Simulation summary

ordered InTe0.5S0.5 (Amm2) / GGA-PBEsol (remark: doubtful: it includes the strain energy of another functional's geometry) / configurational energy (Fmmm ordering taken as zero): -14.02 meV/atom
ordered TiSi0.75Ge0.25 (Pmmm) / r²SCAN (remark: doubtful: it includes the strain energy of another functional's geometry) / configurational energy (Fmmm ordering taken as zero): -2.816 meV/atom